Computed values

Crystal & Symmetry & observed & Method & Remark & Calculated band gap [eV] \\
\hline
RbPaH2Cl8 & P-1 & - & DFT-HSE06 & - & 4.28 \\
F₁₅PrZr₃ & R3m & - & DFT-HSE06 & 4f levels left out & 8.32 \\
CNb₂Sn & C2/m & CNb2Sn (P63/mmc): band gap = 0 eV (a metal, no gap) & DFT-r2SCAN & - & 0.00 \\
Rb2Tl2HgBr6 & C2/m & - & r²SCAN+rVV10 & - & 2.20 \\